Computed values

zinc monoxide, sulfur-vacancy pair (SO–VO), charge +1, spin 1/2, about Cs symmetry, nucleus: Zn with 3 O at 1.91 to 1.94 Å, 3.51 Å from the atom with the most spin by r²SCAN on HSE06 geometries (remark: this charge is never the stable one; the isotropic part lacks core polarization) -> isotropic hyperfine coupling constant of ⁶⁷Zn 10.7 MHz, ⁶⁷Zn anisotropic hyperfine constant b (A∥ = a + 2b) 2.36 MHz